Computed values

At the r2SCAN+rVV10 with HSE06 band edges level, I41/amd YSi2(001) on Cmcm InPO4(010) (remark: this method failed a lab check: a barrier's change between two metals on one substrate) shows a Schottky barrier to the conduction band of 1.11 eV and a Schottky barrier to the valence band of 3.41 eV.
According to r2SCAN+rVV10 with HSE06 band edges, a CoSn(10-10) contact on Ba2ZnN2(001) (remark: this method failed a lab check: a barrier's change between two metals on one substrate) has a Schottky barrier to the conduction band of 0.63 eV and a Schottky barrier to the valence band of 0.55 eV.